Calculated properties

| formula | symmetry | system | method | remark | result |
|---|---|---|---|---|---|
| reaction of adsorbed cyclo[CCCH<sub>2</sub>CH<sub>2</sub>CH(O)CCH<sub>2</sub>CH] with adsorbed O to adsorbed cyclo[CCCH<sub>2</sub>CH<sub>2</sub>CH(O)CCHCH] and OH on Ir(100) | - | - | RPBE//rev-vdW-DF2 | - | activation barrier from the separately adsorbed reactants 1.14 eV |
| thermal ALD process for Mo<sub>5</sub>Si<sub>3</sub> with MoBr<sub>4</sub> as the first precursor and Si<sub>2</sub>H<sub>6</sub> as the second reactant on Si-terminated Mo<sub>5</sub>Si<sub>3</sub>(110) | - | doses: 10 Pa for 2 s then 100 Pa for 10 s, with 5 s purges | a mean-field microkinetic model on RPBE//rev-vdW-DF2 (worse than guessing on published processes) | this model missed its lab check; growth from the precursor alone may be false; some by-products' volatility is assumed; self-limited growth, off the film's composition; the amount may depend on the film's assumed reach | net Mo growth per cycle (400 °C) 5.0 atoms/nm²; net Si growth per cycle (400 °C) 9.9 atoms/nm² |
| Si(111) with a full top-site H termination (one H per top Si atom) after adsorbing 5.2 HF per nm² | - | surface unit cell of 1.15 nm² | HSE06//r2SCAN+rVV10 | a rebuilt layer, which a real surface needn't reach; r2SCAN+rVV10 missed its lab check on level shifts | shift of the vacuum level from the unmodified surface (against the potential deep in the slab) 1.00 eV |
| SiH<sub>3</sub>CH<sub>3</sub>* → CH<sub>3</sub>* + SiH<sub>3</sub>* step on Si-terminated TaSi<sub>2</sub>(10-12) already holding 7.9 CH<sub>3</sub>O* per nm² | - | 1.53 nm² surface supercell | harmonic transition-state theory on rev-vdW-DF2 | this method missed its lab check on clean surfaces' barriers; the layer has a lower arrangement that the search missed; the barrier may be too high, as the path starts above the reactants' lowest state; the surface itself rearranges; counts from the reactant's rearranged layer; the top may be too high, as its layer is in a higher form than the reactant's; the search may have missed a lower arrangement of the layer; may include a further rebuilding of the surface | log10 of the reaction probability per collision from the gas (300 °C, if the layer doesn't block it) -34.4 |
| Mg_Sc at the Σ5 (310)[001] STGB in L1₂ Al<sub>3</sub>Sc | - | solute coverage of one atom per 1.06 nm² | PBEsol | not checked against measurements | segregation energy from a substitutional site in bulk Al3Sc (negative if bound) (most stable site) -1.03 eV |
| titanium monosilicide | Pnma | interstitial Au diffusion, setting with b shortest and a longest | r²SCAN | - | Bader charge of Au (at the transition state) -1.57 e; magnetic moment of Au (at the transition state) 0 μB; relaxation volume (at the transition state) 29.6 Å³; shortest Au-Si distance (at the transition state) 2.24 Å; shortest Au-Ti distance (at the transition state) 2.30 Å |
| the reaction HCHO* → CH2* + O* on Ru(0001) precovered with 1.3 dmbd per nm² | - | 1.59 nm² cell, dmbd: 2,3-dimethylbutadiene | harmonic transition-state theory on optB88-vdW//rev-vdW-DF2 | the same calculation in rev-vdW-DF2 missed its lab check on clean surfaces' barriers | log10 of the forward rate constant in s⁻¹ (200 °C) 4.7; log10 of the forward rate constant in s⁻¹ (300 °C) 6.2; log10 of the forward rate constant in s⁻¹ (400 °C) 7.3; log10 of the backward rate constant in s⁻¹ (300 °C, per site at unit coverages) -2.9 |
| InGaZnO4 | P2/m | F on O's site next to interstitial F, with its cations ordered, on the O site with 2 Ga + 2 Zn neighbours at a mean 1.99 Å, net spin 2 μB at charge +2 and 1 μB at charge +1, in a metastable form at charge +1 | DD-r2SCAN + one-dimensional multiphonon theory with HSE06 coupling | from an extrapolated curve; other routes probably dominate; such values missed their lab check badly, and real capture can be far faster | direct multiphonon capture cross-section at 300 K (electron capture at charge +2) 2.7e-24 cm² |
| amorphous In-Zn-O with In:Zn = 1:1 | - | Zn atom (bonded to 4 O; 3.23 Å from the defect) at an O vacancy holding one H (charge -1; as H on metal; the missing O was bonded to 3 In; nearest metals In at 2.1 Å, In at 2.2 Å, In at 2.3 Å, Zn at 3.1 Å and Zn at 3.2 Å) | r²SCAN | not checked against measurements; a learned potential made the glass; it may ionize in a larger cell; metals trap two of the electrons, and in HSE06 such forms are almost never as stable as charge +1; without the cell's charged background, about 0.2 eV higher per unit of positive charge; with the core hole its sign may differ | initial-state Zn 1s binding-energy shift (relative to its element's mean in the defect-free film) 0.07 eV; initial-state Zn 1s binding-energy shift (relative to the same atom without the defect) -0.02 eV |
| MgZnO<sub>2</sub> | Pmc2<sub>1</sub> | Sn-for-Zn substitution (Sn<sub>Zn</sub>), ordered phase of the alloy | HSE06 | a charge may not be stable | emission width at 300 K (hole capture at charge +1) 0.66 eV |
| amorphous-phase Ga<sub>2</sub>O<sub>3</sub> | - | mean spectrum of 8 random O atoms, quenched, defect-free, sample ID 6, 1 eV broadening applied, energy calibrant: measured ZnO peak | r2SCAN with a full core hole | not checked against measurements; a learned potential made the glass | peak cross-section of the O K-edge absorption (1st of 2 peaks) 1.09 Mb; peak cross-section of the O K-edge absorption (2nd of 2 peaks) 0.91 Mb |
| monoclinic (P21/c) HfO2 with Al on 6.25% of the cation sites and H on 3.12% of the anion sites | - | stress-free, one quasi-random Hf30Al2O62H2 cell | HSE06 | - | mean static permittivity (at fixed strain) 16.7; lowest principal static permittivity (at fixed strain) 14.3; middle principal static permittivity (at fixed strain) 17.1; highest principal static permittivity (at fixed strain) 18.9 |
| hydroxylated α-cristobalite SiO<sub>2</sub>(101) (single silanols, 4.9 OH/nm²) | - | Cl atom (in Cl3HMoO2; bonded to Mo) of the adsorbed product of the step O-MoCl4* + H2O2 → O-MoCl3(OOH)* + HCl (earlier: MoCl5 binds at O-H and loses Cl as HCl), surface coverage 0.61 nm⁻² | r2SCAN ΔSCF on r2SCAN+rVV10 geometries | its lab check passed, but had no case like this; the product may have lower forms | core-level Cl 2p3/2 binding energy (from the vacuum level of the adsorbate-free surface, calibrated to one measured line) 204.91 eV |
| aluminum | Fm-3m | kink in the B step (close-packed, with a triangular microfacet) on the (111) surface, calculated on vicinal (13 15 7) with 8.2 Å wide terraces and a kink–kink distance of 9.9 Å, no reconstruction | PBEsol | - | lowering of the kink energy by relaxation 40 meV; number of missing neighbours per kink (within 3.41 Å, beyond the straight step's) 1 |
| Si(SiH<sub>3</sub>)<sub>3</sub>-Br + HF<sub>2</sub>⁻ (Si-Br cleavage in water, cluster model of halogen-etched Si) | - | extra explicit waters: 6, etchant: 1 M, mechanism: associative | ωB97M-V/SMD//B3LYP-D4 | this method missed its lab check; no saddle was found, so a constrained structure stands in for it | electronic energy of the second transition state relative to the separated reactants (Si-Br breaks) -69.8 kJ/mol |
| gas-phase dissociative ionization e⁻ + BMe2(OPh) → BMe2 + OPh⁺ + 2 e⁻ | - | - | r2SCAN-D4//ωB97X-D3(BJ) | not checked against measurements | thermochemical threshold energy at 0 K 13.48 eV |
| diamond(100)-(2×1), with one H on each dimer atom | - | etch step F2(g) → 2 F (near the surface, with no covalent bond to it), with none of the surface's bonds parted, where those two aren't free atoms, but lie 1.9 Å apart as the molecule's anion (the first reaction of F2 near the C-C dimer bond of (*C)2(*CH)CH), 1.01 nm² cell | r2SCAN+rVV10 | the gas has taken charge in one state, which semilocal DFT tends to put too low | zero-point correction to the reaction energy (from the separated reactants to the product) -0.03 eV |
| a single P adatom on Mo(100) | - | - | PBEsol | - | distance to the nearest Mo atom (at the easiest hop's saddle) 2.32 Å; height above the clean surface's outermost atom (at the easiest hop's saddle) 0.82 Å; Bader charge (at the easiest hop's saddle) -0.79 e; magnitude of its Hirshfeld spin moment (at the easiest hop's saddle) 0.00 μB |
| hydroxylated bixbyite In2O3(111), with 3.4 bridging OH per nm² | - | Ga atom (in C2H6Ga; bonded to 2 C, and to 2 O of the surface) of the adsorbed product of the step O-H* + GaMe3 → O-GaMe2* + CH4, coverage 0.56 per nm² | PBEsol ΔSCF on r2SCAN+rVV10 geometries | its lab check passed, but had no case like this; its calibration, in a metal, may not carry over; the product may have lower forms | core-level Ga 2p3/2 binding energy (from the vacuum level of the adsorbate-free surface, calibrated to one measured line) 1120.96 eV |
| F segregated to the Σ3 (112)[1-10] coherent twin STGB in body-centred cubic W | - | 1.36 solutes per nm² of boundary | RPBE | the same calculation in r2SCAN missed its lab check | segregation energy from its most stable site in bulk W (negative if bound) (most stable site) -1.04 eV |
| MgCl<sub>2</sub>(10-14) facet | - | ligand transfer Cl* + Zn(C2H5)2 → C2H5* + ZnCl(C2H5), which hands C2H5 to a top Mg atom (originally bonded to 5 Cl), surface unit cell of 1.56 nm² | RPBE//r2SCAN+rVV10 | not checked against measurements | adsorption energy before reaction (negative if bound) 0.43 eV; reaction energy (from the separated reactants to the adsorbed products, before desorption) 1.68 eV; reaction energy (from the separated reactants to the separated products, in the surface's lowest form found) 1.11 eV |
| anatase titanium dioxide | I4<sub>1</sub>/amd | N-N pair (N<sub>O</sub>–N<sub>O</sub>), charge -1, spin 1/2, about C1 symmetry, nucleus: O with 3 Ti at 1.92 to 2.00 Å, 2.53 Å from the atom with the most spin | HSE06 | this charge is never the stable one | isotropic ¹⁷O hyperfine coupling a -1.68 MHz; axial ¹⁷O hyperfine coupling b (A∥ = a + 2b) -2.18 MHz; quadrupole coupling eQVzz/h of ¹⁷O -1.20 MHz; field-gradient asymmetry η 0.52; net spin on the atom (in its Voronoi cell) 0.014 electrons; net p spin on the atom (in its PAW sphere) 0.012 electrons |
| gas-phase dissociative electron attachment e⁻ + Ni(vtms)(CO)3 → Ni(CO)3⁻ + SiMe3(vinyl) | - | vtms: vinyltrimethylsilane | ωB97M-V//ωB97X-D3(BJ) | not checked against measurements | thermochemical threshold energy at 0 K -0.14 eV |
| clean Ge(100)-p(2×2) surface with asymmetric dimers | - | Cl atom (bonded to Si; Cl-Si 2.23 Å) of intact adsorbed Si2Cl6, surface coverage 0.78 nm⁻² | HSE06 ΔSCF on r2SCAN+rVV10 geometries | its lab check passed, but had no case like this; at best metastable, as a reacted form is lower | core-level Cl 2p3/2 binding energy (from the vacuum level of the adsorbate-free surface, calibrated to one measured line) 202.80 eV |